First-principles data

DFT (r2SCAN) gives the 99Ru Mössbauer resonance in B2LuRu3 (No. 191) a Ru IS vs. Ru metal of -0.16 mm/s, a quadrupolar coupling constant at the Ru nucleus of -0.53 mm/s, a ruthenium electric field gradient (V_zz) of -6.84 ×10²¹ V/m² and an electric field gradient asymmetry η at the ruthenium nucleus of 0.73.
DFT (r2SCAN) gives the 99Ru Mössbauer resonance in La8Ni2Ru (No. 12) a Ru IS vs. Ru metal of 0.35 mm/s, a quadrupolar coupling constant at the Ru nucleus of -0.17 mm/s, a ruthenium electric field gradient (V_zz) of -2.17 ×10²¹ V/m² and an electric field gradient asymmetry η at the ruthenium nucleus of 0.50.
DFT (r2SCAN) predicts that the 99Ru Mössbauer resonance in O6RuSr2Tl (No. 12) has a Ru IS vs. Ru metal of 0.04 mm/s, a quadrupolar coupling constant at the Ru nucleus of -0.04 mm/s, a ruthenium electric field gradient (V_zz) of -0.55 ×10²¹ V/m² and an electric field gradient asymmetry η at the ruthenium nucleus of 0.71.
DFT (r2SCAN) gives the 99Ru Mössbauer spectrum of MoNi4Ru (Cmcm) a Ru IS vs. Ru metal of -0.01 mm/s, a quadrupolar coupling constant at the Ru nucleus of 0.17 mm/s, a ruthenium electric field gradient (V_zz) of 2.21 ×10²¹ V/m² and an electric field gradient asymmetry η at the ruthenium nucleus of 0.54.
DFT (r2SCAN) predicts that the 99Ru Mössbauer resonance in O11P3RuSi (No. 167) has a Ru IS vs. Ru metal of -0.70 mm/s, a quadrupolar coupling constant at the Ru nucleus of 1.57 mm/s, a ruthenium electric field gradient (V_zz) of 20.3 ×10²¹ V/m² and an electric field gradient asymmetry η at the ruthenium nucleus of 0.00.
DFT (r2SCAN) gives the 99Ru Mössbauer resonance in Ga3RuTi2 (No. 194) a Ru IS vs. Ru metal of -0.25 mm/s, a quadrupolar coupling constant at the Ru nucleus of 0.25 mm/s, a ruthenium electric field gradient (V_zz) of 3.18 ×10²¹ V/m² and an electric field gradient asymmetry η at the ruthenium nucleus of 0.20.
DFT (r2SCAN) predicts that the 99Ru Mössbauer resonance in B2Ca3Ni6Ru (No. 166) has a Ru IS vs. Ru metal of -0.05 mm/s, a quadrupolar coupling constant at the Ru nucleus of -1.09 mm/s, a ruthenium electric field gradient (V_zz) of -14.1 ×10²¹ V/m² and an electric field gradient asymmetry η at the ruthenium nucleus of 0.00.
DFT (r2SCAN) gives the 99Ru Mössbauer resonance in Ba2O9Ru3 (No. 197) a Ru IS vs. Ru metal of -0.04 mm/s, a quadrupolar coupling constant at the Ru nucleus of 0.29 mm/s, a ruthenium electric field gradient (V_zz) of 3.80 ×10²¹ V/m² and an electric field gradient asymmetry η at the ruthenium nucleus of 0.48.
r2SCAN+rVV10 predicts that the 99Ru Mössbauer resonance in La2RuSe (No. 99) has a Ru IS vs. Ru metal of -0.10 mm/s, a quadrupolar coupling constant at the Ru nucleus of 0.40 mm/s, a ruthenium electric field gradient (V_zz) of 5.21 ×10²¹ V/m² and an electric field gradient asymmetry η at the ruthenium nucleus of 0.00.
DFT (r2SCAN) gives the 99Ru Mössbauer resonance in AlCRuY2 (No. 123) a Ru IS vs. Ru metal of -0.12 mm/s, a quadrupolar coupling constant at the Ru nucleus of -1.73 mm/s, a ruthenium electric field gradient (V_zz) of -22.4 ×10²¹ V/m² and an electric field gradient asymmetry η at the ruthenium nucleus of 0.00.
DFT (r2SCAN) gives the 99Ru Mössbauer resonance in Hf3NiRu2 (No. 123) a Ru IS vs. Ru metal of -0.06 mm/s, a quadrupolar coupling constant at the Ru nucleus of 0.06 mm/s, a ruthenium electric field gradient (V_zz) of 0.81 ×10²¹ V/m² and an electric field gradient asymmetry η at the ruthenium nucleus of 0.00.
DFT (r2SCAN) gives the 99Ru Mössbauer resonance in Ru2Ti3V (No. 123) a Ru IS vs. Ru metal of 0.04 mm/s, a quadrupolar coupling constant at the Ru nucleus of -0.18 mm/s, a ruthenium electric field gradient (V_zz) of -2.29 ×10²¹ V/m² and an electric field gradient asymmetry η at the ruthenium nucleus of 0.00.
DFT (r2SCAN) predicts that the 99Ru Mössbauer resonance in As2Ca2NRu2 (No. 12) has a Ru IS vs. Ru metal of -0.32 mm/s, a quadrupolar coupling constant at the Ru nucleus of 0.22 mm/s, a ruthenium electric field gradient (V_zz) of 2.85 ×10²¹ V/m² and an electric field gradient asymmetry η at the ruthenium nucleus of 0.47.
r2SCAN+rVV10 gives the 99Ru Mössbauer resonance in Br9Rb3Ru2 (No. 194) a Ru IS vs. Ru metal of -0.65 mm/s, a quadrupolar coupling constant at the Ru nucleus of 1.29 mm/s, a ruthenium electric field gradient (V_zz) of 16.6 ×10²¹ V/m² and an electric field gradient asymmetry η at the ruthenium nucleus of 0.00.
DFT (r2SCAN) gives the 99Ru Mössbauer resonance in Ni3RuSc2 (No. 166) a Ru IS vs. Ru metal of 0.18 mm/s, a quadrupolar coupling constant at the Ru nucleus of -0.58 mm/s, a ruthenium electric field gradient (V_zz) of -7.51 ×10²¹ V/m² and an electric field gradient asymmetry η at the ruthenium nucleus of 0.00.
DFT (r2SCAN) predicts that the 99Ru Mössbauer resonance in GeRhRuTa (No. 119) has a Ru IS vs. Ru metal of -0.39 mm/s, a quadrupolar coupling constant at the Ru nucleus of -0.14 mm/s, a ruthenium electric field gradient (V_zz) of -1.81 ×10²¹ V/m² and an electric field gradient asymmetry η at the ruthenium nucleus of 0.00.
DFT (r2SCAN) gives the 99Ru Mössbauer resonance in Ni2RuSe4 (No. 2) a Ru IS vs. Ru metal of -0.57 mm/s, a quadrupolar coupling constant at the Ru nucleus of 0.46 mm/s, a ruthenium electric field gradient (V_zz) of 5.95 ×10²¹ V/m² and an electric field gradient asymmetry η at the ruthenium nucleus of 0.94.
DFT (r2SCAN) predicts that the 99Ru Mössbauer resonance in AuPt2Ru (No. 166) has a Ru IS vs. Ru metal of -0.25 mm/s, a quadrupolar coupling constant at the Ru nucleus of 0.07 mm/s, a ruthenium electric field gradient (V_zz) of 0.96 ×10²¹ V/m² and an electric field gradient asymmetry η at the ruthenium nucleus of 0.00.
DFT (r2SCAN) predicts that the 99Ru Mössbauer resonance in BiRuSe (No. 14) has a Ru IS vs. Ru metal of -0.59 mm/s, a quadrupolar coupling constant at the Ru nucleus of -0.45 mm/s, a ruthenium electric field gradient (V_zz) of -5.75 ×10²¹ V/m² and an electric field gradient asymmetry η at the ruthenium nucleus of 0.19.
DFT (r2SCAN) predicts that the 99Ru Mössbauer resonance in 6H-perovskite Ba3O9Ru2Zn has a Ru IS vs. Ru metal of 0.02 mm/s, a quadrupolar coupling constant at the Ru nucleus of -0.05 mm/s, a ruthenium electric field gradient (V_zz) of -0.60 ×10²¹ V/m² and an electric field gradient asymmetry η at the ruthenium nucleus of 0.00.
DFT (r2SCAN) predicts that the 99Ru Mössbauer resonance in Pd3RuY4 (No. 123) has a Ru IS vs. Ru metal of -0.11 mm/s, a quadrupolar coupling constant at the Ru nucleus of 0.29 mm/s, a ruthenium electric field gradient (V_zz) of 3.78 ×10²¹ V/m² and an electric field gradient asymmetry η at the ruthenium nucleus of 0.00.
DFT (r2SCAN) gives the 99Ru Mössbauer resonance in GaNiRuTi (No. 216) a Ru IS vs. Ru metal of -0.21 mm/s and a quadrupolar coupling constant at the Ru nucleus of 0.00 mm/s.
DFT (r2SCAN) predicts that the 99Ru Mössbauer spectrum of Y2RuAg (Fm-3m) has a Ru IS vs. Ru metal of 0.04 mm/s and a quadrupolar coupling constant at the Ru nucleus of 0.00 mm/s.
DFT (r2SCAN) predicts that the 99Ru Mössbauer resonance in Ga4Ir3Ru (No. 139) has a Ru IS vs. Ru metal of -0.67 mm/s, a quadrupolar coupling constant at the Ru nucleus of 0.06 mm/s, a ruthenium electric field gradient (V_zz) of 0.77 ×10²¹ V/m² and an electric field gradient asymmetry η at the ruthenium nucleus of 0.00.
DFT (r2SCAN) gives the 99Ru Mössbauer resonance in Nb3RuTa4 (No. 123) a Ru IS vs. Ru metal of -0.06 mm/s, a quadrupolar coupling constant at the Ru nucleus of -0.66 mm/s, a ruthenium electric field gradient (V_zz) of -8.57 ×10²¹ V/m² and an electric field gradient asymmetry η at the ruthenium nucleus of 0.00.
DFT (r2SCAN) gives the 99Ru Mössbauer resonance in Ru2Si2Tm (No. 139) a Ru IS vs. Ru metal of -0.28 mm/s, a quadrupolar coupling constant at the Ru nucleus of 0.49 mm/s, a ruthenium electric field gradient (V_zz) of 6.31 ×10²¹ V/m² and an electric field gradient asymmetry η at the ruthenium nucleus of 0.00.
DFT (r2SCAN) predicts that the 99Ru Mössbauer spectrum of Ru2WAl (P4/mmm) has a Ru IS vs. Ru metal of -0.18 mm/s, a quadrupolar coupling constant at the Ru nucleus of 0.23 mm/s, a ruthenium electric field gradient (V_zz) of 2.95 ×10²¹ V/m² and an electric field gradient asymmetry η at the ruthenium nucleus of 0.00.
DFT (r2SCAN) predicts that the 99Ru Mössbauer resonance in F6NaRu (No. 148) has a Ru IS vs. Ru metal of 0.08 mm/s, a quadrupolar coupling constant at the Ru nucleus of -0.03 mm/s, a ruthenium electric field gradient (V_zz) of -0.45 ×10²¹ V/m² and an electric field gradient asymmetry η at the ruthenium nucleus of 0.03.
DFT (r2SCAN) gives the 99Ru Mössbauer resonance in Ga2IrRuSr (No. 119) a Ru IS vs. Ru metal of -0.46 mm/s, a quadrupolar coupling constant at the Ru nucleus of 0.32 mm/s, a ruthenium electric field gradient (V_zz) of 4.08 ×10²¹ V/m² and an electric field gradient asymmetry η at the ruthenium nucleus of 0.00.
DFT (r2SCAN) gives the 99Ru Mössbauer resonance in RuZn2 (No. 141) a Ru IS vs. Ru metal of -0.60 mm/s, a quadrupolar coupling constant at the Ru nucleus of 0.18 mm/s, a ruthenium electric field gradient (V_zz) of 2.37 ×10²¹ V/m² and an electric field gradient asymmetry η at the ruthenium nucleus of 0.60.
DFT (r2SCAN) gives the 99Ru Mössbauer resonance in HfIrRuZr (No. 216) a Ru IS vs. Ru metal of -0.14 mm/s and a quadrupolar coupling constant at the Ru nucleus of 0.00 mm/s.
DFT (r2SCAN) gives the 99Ru Mössbauer spectrum of SrMnRuGe2 (I-4m2) a Ru IS vs. Ru metal of -0.43 mm/s, a quadrupolar coupling constant at the Ru nucleus of 0.00 mm/s, a ruthenium electric field gradient (V_zz) of 0.045 ×10²¹ V/m² and an electric field gradient asymmetry η at the ruthenium nucleus of 0.00.